First-principles data

Hf-substituted GaAs (F-43m, 3.12% Hf occupancy on the Ga site, 6.9×10²⁰ cm⁻³), periodically doped with neutral impurities, r2SCAN cell parameters from before doping, excluding SOC | r2SCAN meta-GGA (remark: not checked against measurements; dopant states pin the Fermi level, so the carrier count is an estimate) | mean energy of the minority-spin Hf d level in the conduction band (above the valence band edge): 1.94 eV | bottom of the minority-spin Hf d level in the conduction band (above the valence band edge): 1.69 eV | top of the minority-spin Hf d level in the conduction band (above the valence band edge): 2.34 eV | filling of the minority-spin Hf d level in the conduction band: 0.0 % | share on Hf of the minority-spin Hf d level in the conduction band: 42 %